1. elemental manganese (#229): DFT-r2SCAN (remark: not the ground state; doubtful) net magnetic moment μ 1.1 μB/atom
2. Sr2SnRuO6 (I4/m): vdW-DF net magnetic moment μ 0.2 μB/atom
3. CuCrO2 (R-3m): DFT-PBEsol (remark: not the ground state) net magnetic moment μ 0.8 μB/atom
4. CoF₄Li (#14): PBE+U net magnetic moment μ 0.0 μB/atom
5. CrMoN₂ (#166): LAK (remark: not the ground state) net magnetic moment μ 0.7 μB/atom
6. CrTiCN (P4/mmm): LAK net magnetic moment μ 0.6 μB/atom
7. CoMnRh₆ (#187): DFT-PBEsol net magnetic moment μ 0.1 μB/atom
8. FeMn2Ni (P4/mmm): LAK (remark: not the ground state) net magnetic moment μ 2.5 μB/atom
9. dicobalt boride (#140): DFT-PBE net magnetic moment μ 0.7 μB/atom [expt.: saturation moment per atom 0.507 μB (Al2Cu type, bulk magnetic measurements)]
10. O₈Ti₂VW (#47), uniaxial [100] strain of -1.5%: WC net magnetic moment μ 0.1 μB/atom
11. MnSe₂Zn (#8): DFT-HSE06 net magnetic moment μ 0.0 μB/atom
12. ReS₄Ti (#187): PBE+D3(BJ) net magnetic moment μ 0.1 μB/atom
13. NiAgPt2 (P4/mmm): DFT (LDA) net magnetic moment μ 0.2 μB/atom
14. CsF₁₀FeIn₂ (#51): DFT-r2SCAN net magnetic moment μ 0.0 μB/atom
15. Co₂Pd (#15): DFT-PBEsol net magnetic moment μ 1.3 μB/atom
16. AsBiFe₂O₆ (#146), ferromagnetic configuration: SCAN net magnetic moment μ 0.6 μB/atom
17. cubic calcium ruthenium trioxide (#221): DFT (LDA) (remark: doubtful) net magnetic moment μ 0.2 μB/atom
18. As₂CoMnNa₂ (#115): DFT-PBE (remark: doubtful) net magnetic moment μ 0.2 μB/atom
19. Cr2Au3TlPb10 (C2): DFT-PBE net magnetic moment μ 0.0 μB/atom
20. BrNNaTi (#160): DFT-PBE net magnetic moment μ 0.2 μB/atom
21. As₃Mn₄Na₄P (#99), ε_biax = +1.6% in the (100) plane, all other strains zero: DFT-PBEsol net magnetic moment μ 0.0 μB/atom
22. Mn2Fe5Co (Amm2): revPBE net magnetic moment μ 1.9 μB/atom
23. BiFeTe3 (Pm-3m): AM05 (remark: doubtful) net magnetic moment μ 0.5 μB/atom
24. HgIMnP (#156): DFT-PBE net magnetic moment μ 0.7 μB/atom